Simulation summary

| Compound | Space group | Case | Method | Result | measured |
|---|---|---|---|---|---|
| WRu2Ga | No. 123 | substitutional tin impurity at the gallium site (Sn_Ga), 1 of 8 replaced | r2SCAN+SOC | density of electronic states g(E) within roughly 0.4 eV on either side of the Fermi level 0.609 states/eV per atom | - |
| L12 FePd3 | - | - | revTPSS | density of electronic states g(E) within roughly 0.4 eV on either side of the Fermi level 0.929 states/eV per atom; spin polarization near the Fermi level -46.29 %; max. atomic spin moment ms 3.305 μB | ordered moment = 2.7 μB (Cu3Au type, for Fe) |
| La7In | No. 225 | substitutional lead impurity at the indium site (Pb_In), 1 of 4 replaced | BEEF-vdW | density of electronic states g(E) within roughly 0.4 eV on either side of the Fermi level 1.633 states/eV per atom | - |
| Mn2Ge | No. 194 | substitutional gallium impurity at the germanium site (Ga_Ge), 1 of 12 replaced | PBEsol | density of electronic states g(E) within roughly 0.4 eV on either side of the Fermi level 0.960 states/eV per atom; spin polarization near the Fermi level -10.17 %; net spin magnetization integrated over the cell 49.4 μB; max. atomic spin moment ms 2.282 μB | - |
| Mg2ZrAu2Ga2 | C2/m | - | LDA | density of electronic states g(E) within roughly 0.4 eV on either side of the Fermi level 0.432 states/eV per atom | - |
| TaW3Mo3N7 | No. 8 | neutral molybdenum vacancy (V_Mo) (site 3 of 3), 42-atom simulation cell | r2SCAN+D3(BJ)-ATM | density of electronic states g(E) within roughly 0.4 eV on either side of the Fermi level 0.397 states/eV per atom | - |
| VGaO3 | No. 194 | - | PBEsol | density of electronic states g(E) within roughly 0.4 eV on either side of the Fermi level 0.603 states/eV per atom; spin polarization near the Fermi level 99.73 %; max. atomic spin moment ms 1.678 μB | - |
| Zr3AgZn2 | No. 123 | substitutional hafnium impurity at the zirconium site (Hf_Zr) (13-fold site), 1 of 12 replaced | optB86b-vdW | density of electronic states g(E) within roughly 0.4 eV on either side of the Fermi level 0.881 states/eV per atom | - |